First-principles data

* barium strontium zirconium oxide BaSr$_{3}$Zr$_{4}$O$_{12}$ [P$\bar{4}$2m]: GLLB-SC electron effective mass 0.74 electron masses
* Sc2S2Se [R-3m]: rev-vdW-DF2 electron effective mass 0.77 electron masses
* C12H30I4N2 [C2/m]: HISS+SOC (remark: doubtful) electron effective mass 2.59 electron masses
* barium indium oxide BaIn$_{2}$O$_{4}$ [R$\bar{3}$m]: SCAN+rVV10 electron effective mass 0.40 electron masses
* K2TiBr6 [I4/m]: HSEsol (remark: doubtful) electron effective mass 2.18 electron masses
* copper molybdenum telluride Cu$_{2}$MoTe$_{4}$ [I$\bar{4}$2m]: LDA (remark: doubtful: the gap is so narrow that the bands may be inverted) electron effective mass 0.58 electron masses
* GeO$_{4}$W [Pnna], -2% isotropic strain within the (001) plane: GGA-PBEsol electron effective mass 1.80 electron masses
* GeSeO [P31]: r²SCAN electron effective mass 0.37 electron masses